Task: estimate the r2SCAN result for delafossite CuCoO2 (space group R-3m) (remark: doubtful: two programs disagree under PBEsol).
Answer: mean distance between the copper site and the 2 closest atoms 1.845 Å

Q: What does PBEsol give for monoclinic Cu₂Au₂SnPbO₄ (space group C2)?
A: The mean distance between the copper site and the 2 closest atoms is 1.849 Å.

Task: estimate the PBEsol result for monoclinic Ba₂CuAuO₄ (space group C2/m).
Answer: mean distance between the copper site and the 2 closest atoms 1.820 Å